PET-OMat-S (machine-learned potential) run on rhombohedral NaAg2BiBr6 (R3) finished: G_H = 4.74 GPa, VRH Young's modulus = 13.29 GPa, C11 = 29.77 GPa, C12 = 20.27 GPa, C13 = 18.31 GPa, C33 = 30.05 GPa
PET-OMat-S (machine-learned potential) run on rhombohedral KTlI2 (R3m) finished: G_H = 5.18 GPa, VRH Young's modulus = 13.53 GPa, C11 = 16.35 GPa, C12 = 8.01 GPa, C13 = 8.61 GPa, C33 = 22.95 GPa